Calculations on near-interface oxygen vacancy in a-HfO₂/a-SiO₂, structural model 2 (2.6 Å into the amorphous HfO2 from interface 1, total charge 0, reaction: the O vacancy + H2 → 2 H on its cations) with HSE06 (remark: one path at one site in one model; the products have a lower arrangement; not checked against measurements) yield a backward barrier of 2.48 eV and a reaction energy (negative = exothermic) of -1.86 eV. Calculations on the Ag_Ti defect in antiferrodistortive O₃SrTi (net spin 0 μB at charge +1 and 1 μB at charge 0) with r2SCAN (remark: the same atoms are lower as another defect; one charge is never the lowest (negative U); depends on the cell's size; may include a distortion of the host itself) yield a mass-weighted structural difference ΔQ = (Σ mi ΔR_i²)^½ between charge states +1 and 0 of 2.09 amu^½ Å and a largest atom displacement on changing charge state, +1/0 of 0.14 Å. With PBEsol, we obtain for randomly distributed O interstitials in Ni₂Al₃ intermetallic [P3̄m1] (3.0 per 100 lattice sites, begun near sites of Ni, with those atoms pushed between the sites instead) (remark: not fully relaxed) a minimum O–O nearest-neighbor distance of 2.51 Å, a minimum interatomic distance r_min for O-Ni pairs of 3.00 Å, a minimum interatomic distance r_min for O-Al pairs of 1.82 Å, a minimum Ni–Ni nearest-neighbor distance of 2.60 Å, a minimum interatomic distance r_min for Ni-Al pairs of 2.36 Å and a minimum Al–Al nearest-neighbor distance of 2.62 Å. Calculations on Ag substituting for Rh at the Σ3 (112)[11̄0] symmetric tilt grain boundary in RhAl with the CsCl structure (most stable site, one solute atom per 0.87 nm²) with r2SCAN yield a shortest Ag–Al interatomic distance involving the solute of 2.61 Å, a shortest Ag–Rh interatomic distance involving the solute of 2.72 Å, an atoms-in-molecules (AIM) charge of the Ag solute atom of -0.97 e and a Voronoi volume of the Ag solute of 14.6 Å^3.